Task: estimate the TASK result for O interstitial near the amorphous Al₂O₃/amorphous SiO₂ interface (charge-dependent bonding (+1: 2 Al + 1 O, -2: 3 Al), 4.7 Å within a-Al₂O₃ from interface 1) (remark: one site in one model; one charge is only metastable; the glass itself may hold the carrier; includes a wider rearrangement of the stack; its depth differs with its charge; the same calculation in HSE06 missed its lab check).
Answer: transition level above valence band of amorphous Al2O3 (+1/0) -0.70 eV